Calculated properties

BaCu2O2 [I41/amd], Re substituting for Cu, 25% Re; HSE06; computed maximum bandgap in the neighbourhood of the Fermi energy 1.784 eV; computed gap between the highest occupied and lowest unoccupied levels 1.784 eV
CaLa3Pt2 [Pmc21], (110) surface, 4.3 Å film; PET-OMat-S (machine-learned potential); γ_surf 0.54 J/m²
Ga2Al2P3Sb [Pm], Se substituting for Sb, 1 in 4; HSE06; computed maximum bandgap in the neighbourhood of the Fermi energy 1.303 eV; computed gap between the highest occupied and lowest unoccupied levels 0.000 eV
BrCl [Cmcm, orthorhombic], neutral chlorine-on-bromine antisite defect, Br-rich limit, 32-atom supercell; SOGGA11 (remark: doubtful: it includes the strain energy of another functional's geometry); formation energy -0.71 eV
Rh4CuAl5 [P4/mmm, tetragonal], (1 0 1) surface, 11.6 Å thick film; GGA-PBEsol; γ_surf 2.73 J/m²
β-MoB2 [R-3m, rhombohedral], nickel dopant on a molybdenum site, 1 out of 8; PBEsol+DMFT; highest long-lived on-site d-electron moment in the paramagnetic (PM) phase 0.115 μB; maximum instantaneous local moment of a d shell 1.723 μB
InGaAlSb3 [Amm2], Ge substituting for Al, 1 in 4; PBEsol+D3(BJ); density of states within about 0.4 eV of the Fermi energy 0.379 states/eV per atom
La2Cu2Ga [P4/mbm, tetragonal], germanium dopant on a gallium site, 1 out of 6; r²SCAN; density of states within about 0.4 eV of the Fermi energy 0.644 states/eV per atom
PdAu4Al [Amm2, orthorhombic], (0 1 0) surface, 8.0 Å thick film; vdW-DF-cx; work function φ 4.99 eV
Au6Ag2Ge [Cmmm, orthorhombic], neutral silver-on-gold antisite defect (next to 2 Ag, 7 Au and 2 Ge), 27 atoms per supercell, pure elements as reference; GGA-PBEsol (remark: doubtful: the cells may differ in a second way, such as a distortion that only some of them made, so their differences needn't come from the stated change); formation energy -0.08 eV
Mn2Hg5 [P4/mbm, tetragonal]; HSE06; net magnetic moment μ 1.26 μB per atom
Ag6Al [R-3, rhombohedral]; GGA-PBEsol; density of states within about 0.2 eV of the Fermi energy 0.307 states/eV per atom